Computed values

Within DFT (r2SCAN), HfPd5Ag2 (I4/mmm) is found to have a plasma frequency of 3.32 eV, a rms Fermi velocity of 4.53 ×10⁵ m/s, a resistivity times mean free path of 26.1 ×10⁻¹⁶ Ω m², a lowest plasma frequency of 3.08 eV, a highest plasma frequency of 3.74 eV and a resistivity times mean free path along best axis of 24.0 ×10⁻¹⁶ Ω m².
Within r2SCAN+rVV10, Li2ZnSe2 (P3m1) is found to have a field gradient Vzz (Zn) of -1.49 ×10²¹ V/m², a field gradient's asymmetry (Zn) of 0.00, a quadrupole coupling size (Zn) of 4.39 MHz and a highest NQR line (Zn) of 1.32 MHz.
Within DFT (r2SCAN), CuAu5Zn8 (I-4) is found to have a field gradient Vzz (Cu) of -2.10 ×10²¹ V/m², a field gradient's asymmetry (Cu) of 0.00, a quadrupole coupling size (Cu) of 11.2 MHz and a highest NQR line (Cu) of 5.58 MHz.
MgPd6Pt (Fm-3m) was studied in DFT (r2SCAN), where its mean Bader charge (Mg) equals 1.63 e, its mean Bader charge (Pd) equals -0.23 e and its mean Bader charge (Pt) equals -0.26 e.
Within r2SCAN+rVV10, Hg2TiV2S6 (C2/m) is found to have a site moments (Ti) of 0.17 μB and a site moments (V) of 1.21 μB.
Li2BaGeTeS3 (Cm) was studied in r2SCAN+rVV10, where its volume equals 24.5 Å³/atom.
The Mössbauer hyperfine parameters of 119Sn in SnHPO3 (Cc) was studied in r2SCAN+rVV10, where its isomer shift against CaSnO3 or SnO2 (Sn) equals 3.29 mm/s, its quadrupole splitting (Sn) equals 2.05 mm/s, its field gradient Vzz (Sn) equals -24.6 ×10²¹ V/m² and its field gradient's asymmetry (Sn) equals 0.21.
Gd3YO6 (Cmc2_1) was studied in DFT (r2SCAN), where its calculated least direct gap slope with log volume equals 0.45 eV, its log moment slope with log volume equals 0.02 and its hydrostatic bulk modulus equals 132 GPa.
Within DFT (r2SCAN), Y12Pd6Al (Im-3) is found to have a colour CIELAB (L*) of 78, a colour CIELAB (a*) of 3, a colour CIELAB (b*) of 1 and a colour CIELAB (C*) of 3.
Ca4InSb (P4/mmm) was studied in DFT (r2SCAN), where its elastic constant (C11) equals 58.3 GPa, its elastic constant (C12) equals 21.7 GPa, its elastic constant (C13) equals 13.9 GPa, its elastic constant (C33) equals 63.3 GPa, its elastic constant (C44) equals 17.9 GPa and its elastic constant (C66) equals 26.0 GPa.
Pb(BF4)2 (C2/m) was studied in r2SCAN with spin–orbit coupling, where its r2SCAN gap with the coupling equals 5.78 eV.
Cs2PaI6 (Fm-3m) was studied in r2SCAN+rVV10, where its volume equals 46.5 Å³/atom.